DD-PBE0 on HSE06 geometries run on rutile (TiO2), Cr substitutional on Ti, charge 0, spin 1, about C2 symmetry, nucleus: Ti with 6 O at 1.92 to 2.05 Å, 3.52 Å from the atom with the most spin, mean of 4 alike (remark: hardly checked against measurements for such a metal) finished: ⁴⁷Ti isotropic hyperfine coupling constant = -0.71 MHz, ⁴⁷Ti anisotropic hyperfine coupling b (A∥ = a + 2b) = -0.18 MHz